crystal	space group	system	theory	remark	result
amorphous SiO₂ with 4.1×10¹⁴ OH/cm²	-	reaction O-H* + (O)2AlEt* → (O)3Al* + C2H6 (later ligand exchange; following O-H* + AlEt3 → O-AlEt2* + C2H6 and then O-H* + O-AlEt2* → (O)2AlEt* + C2H6; the grafted Al is bonded to two O of the surface), A = 1.45 nm² per surface cell	r2SCAN+rVV10	this method missed its lab check on barriers; may be largely strain; one patch of a glass that a learned potential made	activation barrier 1.29 eV
gas-phase ion-pair formation e⁻ + GeMe3I → GeMe3⁺ + I⁻ + e⁻	-	-	PBE0-D3(BJ)//ωB97X-D3(BJ)	not checked against measurements	thermochemical threshold energy at 0 K 6.50 eV
W_3 cluster on the clean α-Al₂O₃(0001) surface	-	most stable flat-lying geometry	r2SCAN+rVV10	the flat form isn't level	shortest W-W distance within the cluster 2.27 Å; shortest distance to a surface O atom 2.19 Å; net Bader charge on the cluster 0.37 e; net Hirshfeld spin moment on the cluster 0.0 μB; adhesion energy against the free cluster frozen in this shape (positive if bound) 5.69 eV
hexagonal ScNiSn	P6̄2m	r²SCAN geometry	r2SCAN + SOC + Boltzmann transport with a constant mean free path	the same calculation in r2SCAN missed its lab check; so anisotropic that a polycrystal's value can lie far from the mean	ordinary weak-field Hall coefficient at 295 K (negative if electron-like) (field along a) 0.853 ×10⁻¹⁰ m³/C; ordinary weak-field Hall coefficient at 295 K (negative if electron-like) (field along c) 49.5 ×10⁻¹⁰ m³/C; ordinary weak-field Hall coefficient at 295 K (negative if electron-like) (averaged over directions) 17.1 ×10⁻¹⁰ m³/C
amorphous In-Ga-Zn oxide (In:Ga:Zn = 4:1:1)	-	O atom (bonded to 2 In and 1 Ga; to 3 In and 1 Ga without the defect; 3.09 Å from the defect) at an O vacancy (charge +2; the missing O was bonded to 3 In and 1 Zn; nearest metals In at 2.4 Å, In at 2.6 Å, Zn at 2.6 Å, In at 2.7 Å and In at 3.3 Å)	r2SCAN meta-GGA	such values missed their lab check; a learned potential made the glass; the sign means little, as η is near 1	quadrupole coupling C_Q of ¹⁷O -2.82 MHz; field-gradient asymmetry η 0.93
transformation of Si(CH₃)₄ plus H₂O into CH₄ plus Si(OH)(CH₃)₃ under aqueous conditions	-	non-ionized species at 1 mol·L⁻¹ in pure water, solvent not modeled explicitly	LC-ωPBE-D3(BJ)/SMD//B3LYP-D4	checked against only a few measurements	Gibbs energy of reaction at 25 °C -95.4 kJ/mol
Ar–W pair (neutral atoms, isolated)	-	lowest state identified, atoms colliding head-on, vs. initial relative kinetic energy	scalar-relativistic PBE0	not checked against measurements; lacks spin-orbit coupling, which matters here	distance of closest approach (at 1 eV) 2.338 Å; distance of closest approach (at 3 eV) 1.984 Å; distance of closest approach (at 10 eV) 1.658 Å; distance of closest approach (at 30 eV) 1.383 Å; distance of closest approach (at 100 eV) 1.083 Å
SiH₃N(CH₃)₂_ads → SiH₂N(CH₃)₂_ads + H_ads step on the Ru/Si-terminated surface of CsCl-type RuSi(110)	-	-	harmonic transition-state theory on rev-vdW-DF2	this method missed its lab check on barriers; the saddle has no imaginary mode on a rigid slab; it probably has a faster way to split	log10 of the forward rate constant in s⁻¹ (200 °C) 12.0; log10 of the forward rate constant in s⁻¹ (300 °C) 12.2; log10 of the forward rate constant in s⁻¹ (400 °C) 12.3; log10 of the backward rate constant in s⁻¹ (300 °C, per site at unit coverages) 11.1; log10 of the reaction probability per collision from the gas (300 °C) 0.0
the reaction CH3C(CH2)C(CH3)CH3* → dmbd* + H* on Ru(10-15)	-	dmbd: 2,3-dimethylbutadiene	r2SCAN+rVV10//rev-vdW-DF2	the same calculation in rev-vdW-DF2 missed its lab check	activation barrier from the adsorbed reactant 0.08 eV
triclinic Ta₆S	P1̄	r2SCAN-optimized geometry with lattice parameters a < c < b	r2SCAN + SOC	-	product ρλ of resistivity and mean free path (constant mean free path, from the conductivity's mean over directions) 35.6 ×10⁻¹⁶ Ω m²
the reaction NH* + O* → OH* + N* on Si-terminated Mo3Si(110)	-	-	rev-vdW-DF2	-	N-H distance in the transition state (breaking bond) 1.37 Å; H-O distance in the transition state (forming bond) 1.18 Å; magnitude of the transition state's imaginary frequency (rigid slab) 1061 cm-1; net Bader charge on the adsorbate in the transition state -2.48 e; zero-point correction to the forward barrier -0.12 eV
bare W(110) surface	-	reaction [CH2O]* + Hf(NMe2)4 → NMe2* + [CH2O]Hf(NMe2)3* (Hf(NMe2)4 = tetrakis(dimethylamido)hafnium) at a full inhibitor layer of trimethoxy(propyl)silane (bound by Si(nPr)(OMe)3 → SiC5H13O2* + CH2O* + ½ H2; 2.0 per nm²), cell footprint 1.48 nm², gas pressure set to 10 Pa	transition-state theory on optB88-vdW//r2SCAN+rVV10	not checked against measurements; an unconfirmed saddle; the product can fall back, so it assumes a further step that takes 1 s; with estimated vibrations	log10 of the net rate per site in s⁻¹, ignoring competing reactions (150 °C) -27.1; log10 of the net rate per site in s⁻¹, ignoring competing reactions (250 °C) -25.7; log10 of the net rate per site in s⁻¹, ignoring competing reactions (350 °C) -24.7
Ga₂O₃ in the amorphous state	-	Ga atom (bonded to 4 O; to 5 O without the defect; 3.84 Å from the defect) at an O vacancy (charge +2; the missing O was bonded to 3 Ga; nearest metals Ga at 2.2 Å, Ga at 2.3 Å, Ga at 2.7 Å, Ga at 3.3 Å and Ga at 3.8 Å)	r2SCAN meta-GGA	such values missed their lab check; a learned potential made the glass; the sign means little, as η is near 1	quadrupole coupling C_Q of ⁷¹Ga 14.5 MHz; field-gradient asymmetry η 0.99
F on O's site in amorphous InGaZnO4	-	at an O site originally bonded to Ga at 1.89 Å, Ga at 1.89 Å, In at 2.20 Å, Fermi level at the conduction band minimum, against ½F2 and ½O2	r2SCAN meta-GGA	a learned potential made the glass; not checked against measurements; one site in one model	formation energy (charge +1) -1.05 eV; formation energy (charge -1) 0.65 eV
hydrogen-passivated Si₀.₅Ge₀.₅(100)-(2×1) surface with a single H on every dimer atom	-	AsH3 adsorbed, A = 1.22 nm² per cell	r2SCAN+rVV10	not checked against measurements; one random arrangement of the alloy	molecular adsorption energy (negative if bound) -0.22 eV
a-InGaZnO (In:Ga:Zn = 10:1:1)	-	O atom (bonded to 3 In; 2.94 Å from the defect) at an O vacancy (charge +2; the missing O was bonded to 3 In; nearest metals In at 2.3 Å, In at 2.5 Å, In at 3.0 Å, In at 3.2 Å and In at 3.5 Å)	r2SCAN meta-GGA	not checked against measurements; a learned potential made the glass; without the cell's charged background, about 0.2 eV higher per unit of positive charge; with the core hole its sign may differ	initial-state O 1s binding-energy shift (relative to its element's mean in the defect-free film) 0.41 eV; initial-state O 1s binding-energy shift (relative to the same atom without the defect) 0.41 eV